ZrB2/Cd2SeTe(001) interface
functional: DFT (r2SCAN)
areal energy density of the interface: 1.21 J/m^2

Hf5Si3 on Si(110), with segregated Bi
functional: DFT (r2SCAN)
areal energy density of the interface: 1.24 J/m^2

ReO3/ZnO(0001) interface
functional: DFT (r2SCAN)
areal energy density of the interface: 0.77 J/m^2

Mo3Si/GaN(10-10) interface
functional: DFT (r2SCAN)
areal energy density of the interface: 1.99 J/m^2

TiPdGe on N-terminated diamond(111)
functional: DFT (r2SCAN)
areal energy density of the interface: 2.35 J/m^2

CoZn13/InAlAs2(001) interface
functional: DFT (r2SCAN)
areal energy density of the interface: 0.64 J/m^2

Zr2Si/Si(110) interface, with La segregated at the interface
functional: DFT (r2SCAN)
areal energy density of the interface: 0.26 J/m^2

YRh2/AlN(10-10) interface
functional: DFT (r2SCAN)
areal energy density of the interface: 1.62 J/m^2

Ta5Si3/Si(111) interface, with Ir segregated at the interface
functional: DFT (r2SCAN)
areal energy density of the interface: 0.95 J/m^2

TaNi2Ga/CdS(10-10) interface
functional: DFT (r2SCAN)
areal energy density of the interface: 1.02 J/m^2

HfRh3 on Ga2AsSb(110)
functional: DFT (r2SCAN)
areal energy density of the interface: 0.29 J/m^2

Y5Ge3/AlGaN2(0001) interface
functional: DFT (r2SCAN)
areal energy density of the interface: 0.96 J/m^2